titanium (Ti) (P6/mmm, #191) by GFN1-xTB (tight binding) (remark: without LO-TO splitting) → top zone-centre optical mode 281 cm-1
AlCuNi (P3m1, #156) by DFT (PBEsol) (remark: without LO-TO splitting) → top zone-centre optical mode 346 cm-1
GeVS2Se2, sheet by DFT (PBEsol) → mean NN distance 2.388 Å, thickness between the outermost atoms 3.125 Å, a-axis length 3.240 Å, b 6.176 Å, avg. NN distance at the Ge site (6 neighbors) 2.467 Å
AlB$_5$N$_6$ (R32, #155), [11-20] axis strained uniaxially by +1.6% by PBE+D3(BJ) → direction-averaged hole mass m$_h$ (harmonic mean) 1.032 m0, ΔE vs. the undeformed cell 4.865 meV per atom, tension-positive uniaxial stress 10.42 GPa
indium monochloride (InCl), two-dimensional crystal by HSE06@PBE → theoretical minimum vertical band gap 3.438 eV
AlB$_2$GaN$_4$ (P-6m2, #187) by PBE0@PBE → theoretical minimum vertical band gap 4.521 eV
NbSe$_8$TaW$_2$ (P-6m2, #187) by PBE+D3(BJ) → heat of formation -0.7 eV atom⁻¹
LaYH6O6 (P-6) by DFT (PBEsol) → m$_e$* 0.54 m0